Computed values

r2SCAN run on SnO2 (P42/mnm) heavily doped with Ta to 1.7×10²¹ cm⁻³ (6.25% substitution of Sn), neutral dopants in a periodic supercell, undoped r2SCAN lattice parameters, without SOC (remark: not checked against measurements) finished: mean energy of the lowest Ta d level in the conduction band (above the valence band edge) = 3.44 eV, bottom of the lowest Ta d level in the conduction band (above the valence band edge) = 3.15 eV, top of the lowest Ta d level in the conduction band (above the valence band edge) = 3.52 eV, filling of the lowest Ta d level in the conduction band = 7 %, share on Ta of the lowest Ta d level in the conduction band = 56 %